With DFT (PBEsol), we obtain for CuAu-type copper gallium diselenide an incompressibility of 71 GPa. Experimentally, CuGaSe2 (chalcopyrite, I-42d) has a bulk modulus of 71 GPa.
With PET-OMAD-S+D3(BJ) (machine-learned potential), we obtain for Pb2HfZrS6 [Pmc21] an incompressibility of 41 GPa.
With PET-MAD-S 1.6 (machine-learned potential), we obtain for Ti$_2$WGe$_6$ [#21] an incompressibility of 128 GPa.
With SevenNet-l3i5 (machine-learned potential), we obtain for Sn2GeSi [P3m1] an incompressibility of 54 GPa.
With PET-MAD-S 1.6+D3(BJ) (machine-learned potential), we obtain for Al$_2$CS [#156] an incompressibility of 100 GPa.
With r2SCAN+D3(BJ), we obtain for WMoSe$_2$S$_2$ [#156] an incompressibility of 57 GPa.
With PET-OMat-S (machine-learned potential), we obtain for Ru$_2$CoRh$_3$ [#156] an incompressibility of 240 GPa.
Calculations on YHfNi$_4$ [#216] with vdW-DF-C09 yield an incompressibility of 175 GPa.
Calculations on SnGeSi$_8$C$_{10}$ [#6] with GFN1-xTB (tight binding) yield an incompressibility of 197 GPa.
With DFT (PBE), we obtain for Li$_4$PCl [#166] an incompressibility of 23 GPa.
Calculations on WMoS$_3$O [#38] with PET-MAD-S 1.6 (machine-learned potential) yield an incompressibility of 179 GPa.
With SevenNet-0+D3(BJ) (machine-learned potential), we obtain for In$_5$AlSb$_6$ [#8] an incompressibility of 43 GPa.
With PET-OMAD-S (machine-learned potential), we obtain for ZnCd3TeSe2S [Cm] an incompressibility of 52 GPa.
Calculations on ordered W$_{0.5}$Mo$_{0.5}$N [#156] with PET-OMat-S (machine-learned potential) yield an incompressibility of 369 GPa.
Calculations on rock salt lead selenide [#225] with DFT (PBEsol) yield an incompressibility of 54 GPa. Measurements on it find a bulk modulus of 48.5 GPa.
Calculations on ordered W$_{0.5}$Mo$_{0.5}$S$_2$ [#187] with MACE-MPA-0+D3(BJ) (machine-learned potential) yield an incompressibility of 72 GPa.